First-principles data

We ran PET-OMAD-S (machine-learned potential) on a neutral Pd vacancy (12-fold site) in CaPd3Ge2 (P63/mmc) (36-atom cell, from the pure elements) and found that its formation enthalpy is 1.27 eV.
We ran optB88-vdW on the (11-20) surface plane of NaLiZnTe<sub>2</sub> (No. 156) (film 8.8 angstroms in thickness) and found that its EA is 3.42 eV.